Calculated properties

* LiSrLuS3 (space group C2/m): r²SCAN pressure derivative of the band gap -54.1 meV/GPa, theoretical band gap volume deformation potential 3.29 eV, theoretical hydrostatic deformation potential of the lowest direct gap (dE/d ln V) 2.54 eV, bulk modulus B 60.8 GPa
* AsF$_3$ (arsenic trifluoride) (space group Pna2$_1$, orthorhombic): r2SCAN+rVV10 pressure derivative of the band gap -97.0 meV/GPa, theoretical band gap volume deformation potential 1.49 eV, theoretical hydrostatic deformation potential of the lowest direct gap (dE/d ln V) 1.17 eV, bulk modulus B 15.4 GPa
* BaPb2IF5 (space group P4/nmm): r²SCAN pressure derivative of the band gap 68.6 meV/GPa, theoretical band gap volume deformation potential -2.63 eV, bulk modulus B 38.4 GPa
* Ag$_2$CuCoO$_4$ (space group P2/m, monoclinic): r2SCAN+U pressure derivative of the band gap -3.5 meV/GPa, theoretical band gap volume deformation potential 0.58 eV, theoretical hydrostatic deformation potential of the lowest direct gap (dE/d ln V) -0.06 eV, d(log moment)/d(log volume) 0.20, bulk modulus B 165 GPa
* Ce(IO$_3$)$_4$ (space group P4$_2$/n, tetragonal): r2SCAN+rVV10 pressure derivative of the band gap 28.2 meV/GPa, theoretical band gap volume deformation potential -0.94 eV, theoretical hydrostatic deformation potential of the lowest direct gap (dE/d ln V) -0.94 eV, bulk modulus B 33.3 GPa
* La2CoPdO6 (space group R-3): r2SCAN+U pressure derivative of the band gap 0.0 meV/GPa, theoretical band gap volume deformation potential 0.01 eV, theoretical hydrostatic deformation potential of the lowest direct gap (dE/d ln V) -0.03 eV, d(log moment)/d(log volume) 0.17, bulk modulus B 168 GPa
* Sb2F7 (space group P21/m): r2SCAN+rVV10 pressure derivative of the band gap -152 meV/GPa, theoretical band gap volume deformation potential 3.88 eV, theoretical hydrostatic deformation potential of the lowest direct gap (dE/d ln V) 3.42 eV, bulk modulus B 25.6 GPa
* Zn2SiO4 (space group I-42d): r²SCAN pressure derivative of the band gap 35.6 meV/GPa, theoretical band gap volume deformation potential -5.32 eV, theoretical hydrostatic deformation potential of the lowest direct gap (dE/d ln V) -4.57 eV, bulk modulus B 149 GPa
* BaLa2GeN4 (space group Cmcm): r²SCAN pressure derivative of the band gap -15.9 meV/GPa, theoretical band gap volume deformation potential 1.71 eV, theoretical hydrostatic deformation potential of the lowest direct gap (dE/d ln V) 0.65 eV, bulk modulus B 108 GPa
* CaC$_2$O$_4$ (calcium oxalate) (space group Pmna, orthorhombic): r²SCAN pressure derivative of the band gap -14.7 meV/GPa, theoretical band gap volume deformation potential 0.76 eV, theoretical hydrostatic deformation potential of the lowest direct gap (dE/d ln V) 0.73 eV, bulk modulus B 51.3 GPa
* CeZnB$_5$O$_{10}$ (space group P2$_1$/c, monoclinic): r2SCAN+U pressure derivative of the band gap -3.5 meV/GPa, theoretical band gap volume deformation potential 0.55 eV, theoretical hydrostatic deformation potential of the lowest direct gap (dE/d ln V) 0.49 eV, d(log moment)/d(log volume) 0.05, bulk modulus B 158 GPa
* BaLa$_2$In$_2$O$_7$ (space group P4$_2$/mnm, tetragonal): r²SCAN pressure derivative of the band gap 52.1 meV/GPa, theoretical band gap volume deformation potential -7.05 eV, theoretical hydrostatic deformation potential of the lowest direct gap (dE/d ln V) -7.05 eV, bulk modulus B 135 GPa
* BiMn(BO$_3$)$_2$ (space group P$\bar{1}$, triclinic): r2SCAN+U pressure derivative of the band gap -4.0 meV/GPa, theoretical band gap volume deformation potential 0.55 eV, theoretical hydrostatic deformation potential of the lowest direct gap (dE/d ln V) 0.26 eV, d(log moment)/d(log volume) 0.28, bulk modulus B 139 GPa
* cotunnite-type lead bromide (space group Pnma, orthorhombic): r2SCAN+rVV10 pressure derivative of the band gap 26.8 meV/GPa, theoretical band gap volume deformation potential -0.71 eV, theoretical hydrostatic deformation potential of the lowest direct gap (dE/d ln V) -0.78 eV, bulk modulus B 26.5 GPa
* MnC2O4·2H2O (space group C2/c): r2SCAN+U+rVV10 pressure derivative of the band gap -108 meV/GPa, theoretical band gap volume deformation potential 2.16 eV, theoretical hydrostatic deformation potential of the lowest direct gap (dE/d ln V) 2.12 eV, d(log moment)/d(log volume) 0.01, bulk modulus B 20.1 GPa
* CaPtGeO$_6$ (space group P$\bar{3}$1c, trigonal): r²SCAN pressure derivative of the band gap -6.5 meV/GPa, theoretical band gap volume deformation potential 0.70 eV, theoretical hydrostatic deformation potential of the lowest direct gap (dE/d ln V) 0.17 eV, d(log moment)/d(log volume) 0.34, bulk modulus B 106 GPa